{"formula": "V6NiSi", "sg": "Pm-3, No. 200", "xc": "r2SCAN meta-GGA", "ε2^inter(0.5 eV)": 88, "ε2^inter(0.75 eV)": 66, "ε2^inter(1 eV)": 65, "ε2^inter(1.25 eV)": 63, "ε2^inter(1.5 eV)": 54, "ε2^inter(2 eV)": 32}
{"formula": "AgHgNpCl6", "sg": "P312, No. 149", "xc": "HSE06 hybrid DFT", "calculated band gap Eg [eV]": 1.51}
{"formula": "Cs2Co3(N3)8", "sg": "P21/c, No. 14", "xc": "r2SCAN meta-GGA", "hole effective mass along [010] [mₑ]": 20}
{"formula": "Ba2Pt3AuGa4", "sg": "P-4m2", "xc": "r2SCAN meta-GGA", "DOS at EF with SOC [per eV per atom]": 0.53}
{"formula": "V5Ru6As", "sg": "Immm, No. 71", "xc": "r2SCAN meta-GGA", "ρλ product along the least favorable axis [×10⁻¹⁶ Ω m²]": 38.7}
{"formula": "LaMg2MnN4", "sg": "Pmn21, No. 31", "xc": "r2SCAN meta-GGA", "magnetic moment per atom [μB per atom]": 0.25}
{"formula": "Cs2NaCmAt6", "sg": "Fm-3m, No. 225", "xc": "r2SCAN+rVV10", "At 6p PDOS per atom integrated over occupied states": 5.5, "At 6p-band center vs. VBM (occupied states) [eV]": -1.23}
{"formula": "AgMg2WO6", "sg": "P21/c", "xc": "r2SCAN meta-GGA", "electron effective mass [mₑ]": 2.40}
{"formula": "Ra6ThO8", "sg": "Fm-3m, No. 225", "xc": "r2SCAN meta-GGA", "electron DOS effective mass [mₑ]": 0.48, "NC (300 K) [per cm³]": 8.3e+18, "CB1–CB2 separation [eV]": 0.34, "effective mass of holes [mₑ]": 1.1, "hole DOS effective mass [mₑ]": 3.5, "effective density of states at the valence band edge at 300 K [per cm³]": 1.6e+20}
{"formula": "Ti4Ta2Au3C3", "sg": "C2/c, No. 15", "xc": "r2SCAN meta-GGA", "average Bader charge of Ti [e]": 1.59, "average Bader charge of Ta [e]": 1.58, "average Bader charge of Au [e]": -1.13, "average Bader charge of C [e]": -2.05}
{"formula": "RbKCuF6", "sg": "P312, No. 149", "xc": "r2SCAN meta-GGA", "ab-plane effective electron mass [mₑ]": 50, "c-axis electron effective mass [mₑ]": 29}
{"formula": "Sc6C2I11", "sg": "P-1, No. 2", "xc": "r2SCAN+rVV10", "formation energy [eV atom⁻¹]": -1.31}
{"formula": "Hf3NbFe2", "sg": "P4/mmm, No. 123", "xc": "r2SCAN meta-GGA", "shortest Hf–Fe bond length [Å]": 2.70, "shortest Hf–Nb bond length [Å]": 3.02}
{"formula": "CuFeI2Br2", "sg": "P1, No. 1", "xc": "r2SCAN+U+rVV10", "formation energy [eV atom⁻¹]": -0.40}
{"formula": "Hf3Al3N", "sg": "Fd-3m, No. 227", "xc": "r2SCAN meta-GGA", "plasma energy [eV]": 2.62, "r.m.s. Fermi speed [×10⁵ m/s]": 3.16, "ρλ [×10⁻¹⁶ Ω m²]": 24.9}
{"formula": "TlV4O8", "sg": "Cm", "xc": "r2SCAN+U", "shortest V–O bond length [Å]": 1.81, "shortest Tl–O bond length [Å]": 2.92}